formula	symmetry	system	functional	remark	result
bismuth(I) bromide (BiBr)	P-1	Bi-site Se (Se_Bi) (site 3 of 4), 1 of 16 replaced	r²SCAN	doubtful: it includes the strain energy of another functional's geometry	substitution energy 0.1 eV
CaZnAsH	R-3m	(11-20) surface plane, 6.1 Å thin film	HSE06	-	distance between the film's outermost nuclei 4.463 Å; shortest distance between two atoms 1.667 Å
CaCu2O3	Pmmn	Sc substituting for Ca, 1 in 8	HSE06	doubtful: the cells may differ in a second way, such as a distortion that only some of them made, so their differences needn't come from the stated change	density of states within about 0.4 eV of the Fermi level 0.142 states/eV per atom
NaSO4	P-1	(001) surface plane, 5.8 Å thin film	r2SCAN+D3(BJ)	-	surface energy 0.4 J/m2